First-principles data

Cs2YbBrCl3 (space group Immm, #71) was studied in LAK, where its mixing energy relative to Cs2YbCl4 and Cs2YbBr4 in the I4/mmm structure equals 25 meV atom⁻¹.